- amorphous InGaZnO4 quenched at 3 K/ps, O atom (bonded to 2 In, 1 Ga and 1 Zn; to 1 In, 1 Ga and 1 Zn without the defect; 3.32 Å from the defect) at an O vacancy holding one H (charge -1; as H on metal; the missing O was bonded to 2 In and 1 Zn; nearest metals Zn at 1.4 Å, Ga at 1.5 Å, In at 2.4 Å, Zn at 2.9 Å and Zn at 3.5 Å): HSE06 on r²SCAN geometries (remark: such values missed their lab check; a learned potential made the glass; metals trap two of the electrons, and in HSE06 such forms are almost never as stable as charge +1; the sign means little, as η is near 1) ¹⁷O quadrupolar coupling constant C_Q 2.33 MHz